Within revTPSS, S substituting for Br in vacancy-ordered double perovskite K2PtBr6 (space group Fm-3m) (1 in 24) (remark: doubtful: it includes the strain energy of another functional's geometry) is found to have a substitutional energy of 1.9 eV.
Within LDA, a (110)-oriented Cs2Au2Br3Cl3 surface (space group Fmm2) (d_slab = 16.1 Å) (remark: doubtful: the k-mesh, or the interpolation on it, may be too coarse) is found to have an ionization potential (IP) of 6.7 eV.
Within PBE, ordered Ge0.2Si0.8 (space group R-3m) is found to have a computed maximum bandgap in the neighbourhood of the Fermi energy of 0.533 eV and a computed energy gap between occupied and unoccupied states of 0.533 eV. When Ge0.2Si0.8 (alloy, amorphous) is measured, the optical gap is 1.62 eV (film, hydrogenated (a-Si1-xGex:H), glow discharge).
Within PBEsol+D3(BJ), a (111)-oriented antifluorite Be2B surface (d_slab = 10.6 Å) is found to have a work function Φ of 4.6 eV.
Within LDA, a (11-20)-oriented GaVC2 surface (space group R3m) (d_slab = 9.8 Å) is found to have a conduction band minimum below the vacuum level of 4.2 eV.
Within r2SCAN, Hf5ZrCN5 (space group Cm) is found to have an average bond length from Hf to its 6 closest atoms of 2.267 Å and an average bond length from Zr to its 6 closest atoms of 2.307 Å.
Within PBEsol, a neutral Y vacancy (site 3 of 3) in Y3Sc4InN8 (space group Pm) (32-atom cell) (remark: doubtful: the moment doesn't fit the electron count, so bands are partly filled on this k-mesh) is found to have a total spin moment per cell of 1.644 μB and a largest single-site spin moment (m_max) of 0.265 μB.
NaLi3H8N4 (space group C2) was studied in PBEsol (remark: doubtful: the cell and its end members may not have kept one structure), where its E_mix (ref. NaH2N and LiH2N, both Fddd) equals 12.38 meV atom⁻¹.